According to a learned potential, Reuss's bound at 300 K, on a structure that the potential relaxed and DFT didn't, trigonal NiPtAl3 (space group #164) has a Reuss-averaged bulk modulus B_R at room temperature (ML potential) of 146.7 GPa.
According to PET-OMAD, Reuss's bound at 300 K (on a structure that the potential relaxed and DFT didn't), NaScSi2O6 (space group C2/c) has a Reuss-averaged bulk modulus B_R at room temperature (ML potential) of 98 GPa.
At the PET-OMAD, Reuss's bound at 300 K, on a structure that the potential relaxed and DFT didn't level, hexagonal Nb5Al3B (space group #193) shows a Reuss-averaged bulk modulus B_R at room temperature (ML potential) of 143 GPa.
At the a learned potential, Reuss's bound at 300 K, on a structure that the potential relaxed and DFT didn't level, orthorhombic KSi2N3 (space group #36) shows a Reuss-averaged bulk modulus B_R at room temperature (ML potential) of 197.2 GPa.
According to PET-OMat, Reuss's bound at 300 K, on a structure that the potential relaxed and DFT didn't, tetragonal MnB2O4 (space group #82) has a Reuss-averaged bulk modulus B_R at room temperature (ML potential) of 159.2 GPa.
At the a learned potential, Reuss's bound at 300 K, on a structure that the potential relaxed and DFT didn't level, cubic Na6PdI8 (space group #225) shows a Reuss-averaged bulk modulus B_R at room temperature (ML potential) of 14.4 GPa.
According to PET-OMat, Reuss's bound at 300 K (on a structure that the potential relaxed and DFT didn't), hexagonal Zr4AsTe3 (space group #187) has a Reuss-averaged bulk modulus B_R at room temperature (ML potential) of 91 GPa.
According to a learned potential, Reuss's bound at 300 K, on a structure that the potential relaxed and DFT didn't, NaFe2F6 (space group P312) has a Reuss-averaged bulk modulus B_R at room temperature (ML potential) of 34.1 GPa.
According to PET-OMAD, Reuss's bound at 300 K (on a structure that the potential relaxed and DFT didn't), rhombohedral Mg3TeO6 (space group #148) has a Reuss-averaged bulk modulus B_R at room temperature (ML potential) of 119 GPa.
At the a learned potential, Reuss's bound at 300 K, on a structure that the potential relaxed and DFT didn't level, hexagonal LaCeTeF4 (space group #186) shows a Reuss-averaged bulk modulus B_R at room temperature (ML potential) of 94.5 GPa.
Experimentally, LaCuO2 (delafossite, R-3m) has a bulk modulus of 154 GPa (powder, 298 K, 3rd-order Birch-Murnaghan fit, high-pressure XRD). At the PET-MAD, Reuss's bound at 300 K (on a structure that the potential relaxed and DFT didn't) level, rhombohedral LaCuO2 (space group #166) shows a Reuss-averaged bulk modulus B_R at room temperature (ML potential) of 101 GPa.
According to a learned potential, Reuss's bound at 300 K, on a structure that the potential relaxed and DFT didn't, cubic NiZnGe (space group #216) has a Reuss-averaged bulk modulus B_R at room temperature (ML potential) of 112.2 GPa.
According to a learned potential, Reuss's bound at 300 K, on a structure that the potential relaxed and DFT didn't, La2SmNb3O12 (space group I41/amd) has a Reuss-averaged bulk modulus B_R at room temperature (ML potential) of 120.1 GPa.
At the PET-OMAD, Reuss's bound at 300 K (on a structure that the potential relaxed and DFT didn't) level, cubic Hf6Ni8Ir8Si7 (space group #225) shows a Reuss-averaged bulk modulus B_R at room temperature (ML potential) of 209 GPa.